{"formula": "Mg substituting for Al at the (101)[010] symmetric tilt grain boundary in θ-CuAl2", "case": "substituting for Al 1.6 Å from the boundary plane, one solute atom per 0.92 nm²", "xc": "r2SCAN", "remark": "not checked against measurements; a lower structure of the clean boundary exists", "segregation energy relative to a substitutional site in bulk CuAl2 (negative = favorable segregation) [eV]": -0.29}
{"formula": "Al substituting for Cu at the metastable form of the coincidence interface of Al-terminated θ-CuAl2(001) with Ta-terminated WC-type TaN(0001)", "case": "substituting for Cu 2.8 Å from the interface plane, one antisite atom per 1.08 nm², matched at 3:15 surface cells, rotated by 15°, TaN strained by 0.1% and -3.7%", "xc": "r2SCAN", "remark": "not checked against measurements; an idealized interface, with no sites tried inside the TaN; the clean interface may be only metastable", "segregation energy relative to a substitutional site in bulk CuAl2 (negative = favorable segregation) [eV]": 0.16}
{"formula": "S substituting for Cu at the coincidence interface of Al-terminated θ-CuAl2(001) with O-terminated α-quartz SiO2(0001)", "case": "one solute atom per 1.08 nm², matched at 3:5 surface cells, rotated by 15°, SiO2 strained by 3.5% and -0.4%", "xc": "RPBE", "remark": "not checked against measurements; an idealized interface, with no sites tried inside the SiO2; the partner has distorted; the solute relaxes over 1 Å off that site", "impurity segregation energy at the most favourable site with respect to a substitutional lattice site in bulk CuAl2 (negative = exothermic) [eV]": -2.11}
{"formula": "Cu substituting for Al at the coincidence interface of Al-terminated θ-CuAl2(001) with two sheets of graphene", "case": "substituting for Al 1.8 Å from the interface plane, one antisite atom per 1.08 nm², matched at 3:20 surface cells, rotated by 15°, graphene strained by 3.5% and -0.4%", "xc": "r²SCAN+rVV10", "remark": "not checked against measurements; an idealized interface, with no sites tried inside the graphene", "segregation energy relative to a substitutional site in bulk CuAl2 (negative = favorable segregation) [eV]": -0.08}